DFT results

According to LDA, CsKIn₃ in I4/mmm (remark: doubtful: it includes the strain energy of another functional's geometry) has a Cs₂In₃–K₂In₃ mixing energy (I4/mmm endmembers as reference) of 13.80 meV/atom.